{"formula": "Ir (iridium)", "sg": "No. 225", "case": "random substitution of iridium by silver, 5.8 per 100 lattice sites", "xc": "PBEsol", "root-mean-square displacement of atoms from their ideal lattice positions [Å]": 0.03, "peak principal strain w.r.t. the perfect crystal of equal volume, any cell, error up to 2 percentage points [%]": 0.0}
{"formula": "the reaction Al(C2H5)2(EtCp)* → Al(C2H5)(EtCp)* + C2H5* on Al/Co-terminated CoAl(110)", "xc": "harmonic transition-state theory on RPBE//rev-vdW-DF2", "remark": "an adsorbate's ring lies on the surface, and has nearly left its metal", "log10(kf/s⁻¹) at 200 °C": 12.3, "log10(kf/s⁻¹) at 300 °C": 12.4, "log10(kf/s⁻¹) at 400 °C": 12.4}
{"formula": "hydroxylated wurtzite ZnO(10-10), with 3.0 terminal OH, 3.0 bridging OH and 3.0 H2O per nm² of surface", "case": "surface O atom (bonded to H and Zn, and to Al of the adsorbate; donating an H bond to O; 0.1 Å above the adsorbate-free surface's top heavy atom) beside the adsorbed product of the step O-H* + AlCl3 → O-AlCl2* + HCl, coverage 0.75 per nm²", "xc": "PBEsol ΔSCF on r²SCAN+rVV10 geometries", "remark": "its lab check passed, but had no case like this; the product may have lower forms", "O 1s core-level binding energy (CLBE, from the surface's pre-adsorption vacuum level, aligned to one measured peak) [eV]": 536.26, "O 1s relative binding energy (substrate line set to zero) [eV]": 1.22}
{"formula": "pristine β-Si3N4(10-10)", "case": "B atom (bonded to 3 Cl, and to N of the surface) of intact adsorbed BCl3, coverage 0.76 per nm²", "xc": "HSE06 ΔSCF on r²SCAN+rVV10 geometries", "remark": "its lab check passed, but had no case like this; at best metastable, as a reacted form is lower; a bond of the surface opens; less sure, as electrons probably drifted into a level that the hole pulls down", "B 1s core-level binding energy (CLBE, from the surface's pre-adsorption vacuum level, aligned to one measured peak) [eV]": 200.24}
{"formula": "Al(CH2CHCH2)I surface species on a NiAl(100) slab with aluminum termination", "xc": "RPBE//rev-vdW-DF2", "remark": "the same calculation in rev-vdW-DF2 missed its lab check", "energy of formation from Al(s), CH4(g), HI(g) and H2(g) [eV]": 1.19}
{"formula": "perovskite BaZrO3 supercell of 8 formula units with 1 Zr replaced by Y and 1 H added interstitially", "case": "lowest arrangement found, stress-free, space group P1, pseudocubic axes a ≤ b ≤ c", "xc": "LDA", "remark": "not checked against measurements; includes local shifts around the defects", "average Zr polar off-centering along a [Å]": 0.016, "average Zr polar off-centering along b [Å]": 0.010, "site-averaged Zr polar displacement δc [Å]": 0.000}
{"formula": "reactant complex of the gas-phase ligand exchange MoO2(acac)2 + Al(CH3)2Cl → MoO2(acac)Cl + Al(acac)(CH3)2", "case": "singlet; acac: acetylacetonate", "xc": "PBE0-D3(BJ)//ωB97X-D3(BJ) (ωB97X-V for some structures)", "remark": "not checked against measurements", "ΔH_298 with respect to the isolated reactants [kJ mol⁻¹]": -131.6}
{"formula": "Si-doped 2H-MoSe2 (P63/mmc) with 2.08% of Se sites substituted (6.7×10²⁰ cm⁻³)", "case": "bulk layered crystal, periodic array of neutral dopants, at the undoped r2SCAN+rVV10 lattice, no spin-orbit coupling", "xc": "LAK on r²SCAN+rVV10 geometries", "remark": "not checked against measurements", "computed average energy of the dopant-induced band in the gap above Ev [eV]": 0.80, "computed bottom of the impurity band in the band gap, measured from the valence band maximum [eV]": 0.74, "computed upper edge of the in-gap impurity band relative to the VBM [eV]": 0.92, "degree of filling of the impurity band in the forbidden gap [%]": 0.0, "fraction of the in-gap impurity band localized on Si [%]": 22, "contribution from the neighbours of Si to the impurity band in the band gap [%]": 26}
{"formula": "free-standing (110) slab of polar orthorhombic (Pca21) ZrO2 with 8 cation layers", "case": "polar axis c, with 1 × (3 O replaced by 2 N) on each face per 37 Å² cell", "xc": "one-shot HSE06 on r²SCAN+rVV10 orbitals and geometries", "remark": "not checked against measurements; the k-mesh can miss a band edge", "χ (mean of both faces) [eV]": 1.09}
{"formula": "alpha-gallium mononitride", "case": "Ca replacing Ga adjacent to Mn replacing Ga (CaGa–MnGa), charge +1, spin 1, about Cs symmetry, nucleus: Ga with 4 N at 1.92 to 2.02 Å, 3.17 Å from the atom with the most spin, mean of 2 alike", "xc": "r²SCAN on HSE06 geometries", "remark": "the isotropic part lacks core polarization; in a test radical the isotropic part was over 25% off the all-electron value", "Fermi contact term for ⁶⁹Ga [MHz]": 27.5, "b(⁶⁹Ga) (axial hf term, A∥ = a + 2b) [MHz]": 2.17}
{"formula": "Rh(acac)(cod) adsorbed on Rh(111) precovered with 11.4 Al per nm²", "case": "1.57 nm² cell, acac: acetylacetonate, cod: 1,5-cyclooctadiene", "xc": "rev-vdW-DF2", "remark": "a bond is so stretched that an adsorbate may be little more than its pieces; the layer has a lower arrangement that the search missed; the search may have missed a lower arrangement of the layer", "sum of net atomic Bader charges over the adsorbate [e]": -3.59, "adsorption-induced work function change [eV]": -0.83, "highest harmonic vibrational frequency of the adsorbate [cm^-1]": 3048}
{"formula": "clean HfN(100) surface after uptake of 4.9 F atoms/nm²", "case": "removal of one surface atom as HfF(g), 0.81 nm² cell", "xc": "rev-vdW-DF2//r²SCAN+rVV10", "remark": "not checked against measurements; an upper bound; r2SCAN+rVV10's magnetism here may be an artefact", "energy cost of removal at the easiest site found, with any ligands abstracted from the surface [eV]": 7.58}
{"formula": "IrSi (iridium monosilicide)", "sg": "No. 62", "case": "indium impurity atoms dissolved, rich limits set by the pure elements or spontaneous vacancies, ignoring other compounds", "xc": "RPBE on r²SCAN geometries", "remark": "not checked against measurements", "Ir-rich equilibrium activation enthalpy of interstitial diffusion, with its most stable site as the zero of energy [eV]": 4.12, "Si-rich equilibrium activation enthalpy of interstitial diffusion, with its most stable site as the zero of energy [eV]": 4.27}
{"formula": "ordered Hf0.5Zr0.5O2", "sg": "No. 7", "case": "Ga replacing Hf adjacent to La replacing Zr (GaHf–LaZr), polar orthorhombic phase, Hf and Zr in alternate (001) planes, charge -1, spin 1/2, about C1 symmetry, nucleus: Zr with 7 O at 2.05 to 2.30 Å, 2.15 Å from the atom with the most spin", "xc": "HSE06", "remark": "this charge is never the stable one; the isotropic part lacks core polarization", "⁹¹Zr anisotropic hyperfine coupling constant b (A∥ = a + 2b) [MHz]": -0.44}
{"formula": "reaction [RuO(OH)4] + H3PO4 ⇌ [RuO2(H2PO4)(OH)(H2O)] + H2O in aqueous solution", "case": "ligand, in any protonation state: phosphate", "xc": "ωB97M-V/C-PCM//B3LYP-D4 with no outer waters", "remark": "not checked against measurements, and ωB97M-V/SMD's mean absolute error on binding constants is 9.3 log units; a closed shell was kept, though an open one is lower", "log K at 25 °C": -3.3}
{"formula": "clean Si(100) surface with the p(2×2) buckled-dimer reconstruction", "case": "one impact of a neutral 25 eV Ar atom, incident at 75° from the normal, on a line that passes 0.90 Å from Si at the top and 1.96 Å from Si 0.7 Å below the top, slab at 0 K, depths below the host's highest atom, negative above it", "xc": "r²SCAN molecular dynamics", "remark": "one trajectory, not a mean", "projectile nearest-neighbour distance after 36.9 fs [Å]": 3.11, "projectile nearest-neighbour distance after 42.9 fs [Å]": 3.22, "projectile nearest-neighbour distance after 66.8 fs [Å]": 2.75, "projectile nearest-neighbour distance after 86.7 fs [Å]": 1.85, "projectile nearest-neighbour distance after 92.1 fs [Å]": 1.98, "projectile nearest-neighbour distance after 125.5 fs [Å]": 3.01}
{"formula": "In-Ga-Zn oxide (amorphous, 2:1:3 metal atomic ratio)", "case": "Zn atom (bonded to 5 O; 3.30 Å from the defect) at an O vacancy (charge +2; the missing O was bonded to 2 In and 1 Zn; nearest metals In at 2.3 Å, In at 2.5 Å, Zn at 2.8 Å, Ga at 2.9 Å and Ga at 3.0 Å)", "xc": "r2SCAN", "remark": "such values missed their lab check; a learned potential made the glass", "⁶⁷Zn quadrupole coupling C_Q (eQV_zz/h) [MHz]": 35.2, "EFG asymmetry parameter η": 0.24}
{"formula": "In-Ga-Zn oxide (amorphous, 4:1:1 metal atomic ratio)", "case": "hydroxyl's H at interstitial H (charge -1; with two electrons trapped on metals)", "xc": "LAK on r²SCAN geometries", "remark": "such values missed their lab check, which had only other elements; a learned potential made the glass; some sites may ionize in a larger cell; some sites aren't minima in HSE06; most sites include a lasting rearrangement of the glass; most sites are probably less stable than at charge +1", "average absolute value of C_Q(²H) across 30 sites [MHz]": 0.241, "minimum magnitude of the ²H quadrupolar coupling constant C_Q over 30 sites [MHz]": 0.134, "largest ²H NMR quadrupolar coupling magnitude C_Q in a set of 30 sites [MHz]": 0.299, "site-to-site variation in the absolute ²H quadrupole coupling constant C_Q (1σ, 30 sites) [MHz]": 0.049, "size of the quadrupole coupling C_Q of ²H, mean over the 7 sites where its O is bonded to 2 In [MHz]": 0.221, "absolute ²H quadrupole coupling constant C_Q, averaged over the 7 sites where the attached O is coordinated by 2 In and 1 Zn [MHz]": 0.242}
{"formula": "one Ga_N substitutional defect at 2.4 Å depth under the ε-TaN(10-11) surface with N termination", "xc": "rev-vdW-DF2", "remark": "this method missed its lab check on pure metals", "N→Ga substitution energy, Ga from gaseous GaH3 minus 3/2 H2, N to gaseous NH3 minus 3/2 H2 [eV]": 4.82, "segregation energy relative to the equivalent site 4.8 Å below the surface (negative if this site is favored) [eV]": -0.86}
{"formula": "slab model of the monoclinic ZrO2 (-111) surface (P21/c, free-standing, 6 cation layers)", "case": "bare, doped with 2 Ga for Zr and 1 O vacancy per 44 Å² cell, dopants in the second cation layer", "xc": "r²SCAN+rVV10", "remark": "this method missed its lab check", "segregation energy of gallium relative to the middle of the film, negative if favourable [eV per Ga]": -0.302}
{"formula": "elementary step Co(CH2CHCH2)(CO)3* → Co(CH2CHCH2)(CO)2* + CO* on CoSi(100) (Co/Si termination) precovered with 15.4 H per nm²", "case": "1.56 nm² cell", "xc": "harmonic transition-state theory on RPBE//rev-vdW-DF2", "remark": "may be too fast, as any rise to the separated fragments isn't counted", "log10 of the reactive sticking coefficient at 300 °C, neglecting site blocking by the layer": -16.9}
{"formula": "alpha-quartz silicon(IV) oxide", "case": "B interstitial (B_i), net spin 0 μB at charge +1 and 1 μB at charge 0, in a metastable form at charge +1", "xc": "HISS", "remark": "one charge is never the lowest (negative U); this method missed its lab check", "(0/+) defect level above the top of the valence band [eV]": 5.36, "(0/+) defect level below the bottom of the conduction band [eV]": 3.62}
{"formula": "SiF2(CH3)2* → SiF(CH3)2* + F* on Pt(111)", "xc": "harmonic transition-state theory on rev-vdW-DF2", "remark": "this method missed its lab check on barriers", "log10(kf/s⁻¹) at 200 °C": -0.8, "log10(kf/s⁻¹) at 300 °C": 1.5, "log10(kf/s⁻¹) at 400 °C": 3.1, "log10 of the site-normalized backward rate constant in s⁻¹ at unit coverages, 300 °C": 11.8, "log10 γ at 300 °C, γ = reaction probability per gas-surface collision": -10.9}
{"formula": "monoclinic hafnium(IV) oxide", "case": "C replacing O adjacent to La replacing Hf (CO–LaHf), charge +2, spin 1/2, on the O site with 3 Hf at a mean 2.08 Å, about C1 symmetry, nucleus: La with 7 O at 2.23 to 2.90 Å, part of the defect, 3.22 Å from the atom with the most spin", "xc": "DD-PBE0 on HSE06 geometries", "remark": "the isotropic part lacks core polarization", "isotropic hyperfine constant a_iso of ¹³⁹La [MHz]": 12.0, "anisotropic HF constant b of ¹³⁹La (defined by A∥ = a + 2b) [MHz]": 4.66}